First-principles data

SevenNet-l3i5 (machine-learned potential) predicts that Ag2Ga2S3O (space group C2) has a volume of 20 Å³/atom. HSE06+D3 predicts that ordered In0.75Ga0.25Te0.25Se0.5S0.25 (space group P2/m) has a volume of 30 Å³/atom. GGA-PBEsol predicts that Ga2 Ge2 Y3 (space group C2/m) has a volume of 21 Å³/atom. MACE-MPA-0 (machine-learned potential) gives Mo2 Nb3 Ta3 W4 (space group I4/mmm) a volume of 17 Å³/atom. r2SCAN+D3(BJ)-ATM gives Mo1 S5 Se1 Ta2 (space group Cm) a volume of 19 Å³/atom. r2SCAN+SOC predicts that Cu3 Zr1 (space group P63/mmc) has a volume of 14 Å³/atom. r2SCAN+rVV10 gives CrAsS4 (space group C2/m) a volume of 21 Å³/atom. GGA-PBEsol predicts that Pd5Ag (space group P4/mmm) has a volume of 15 Å³/atom. r²SCAN predicts that Ga1 La2 Rh1 (space group P21/m) has a volume of 26 Å³/atom. PET-OMAD-S (machine-learned potential) gives ordered Ba0.5Sr1.5GeAs2 (space group P21) a volume of 28 Å³/atom. WC gives Fe2 Zn20 Zr1 (space group Fd-3m) a volume of 14 Å³/atom. GFN1-xTB (tight binding) gives Pb6 S1 Se1 Te4 (space group Cm) a volume of 28 Å³/atom.